Simulation summary

At the GW (G0W0@PBE) level, zinc-blende ZnSe (F-43m) shows a calculated Eg^dir of 2.388 eV. In experiments on it, the band gap is 2.7 eV (zincblende, 298 K). At the PBE0 level, rock-salt PbTe (Fm-3m) shows a calculated Eg^dir of 1.594 eV. Experimentally, it has a smallest direct gap of 0.32 eV (rocksalt, 300 K, direct). At the GW (G0W0@PBEsol) level, layered LiRhO₂ (#166) (-3% biaxial strain parallel to (0001)) shows a calculated Eg^dir of 2.648 eV. At the HSE06@PBE level, monoclinic ZnWO₄ shows a calculated Eg^dir of 4.748 eV.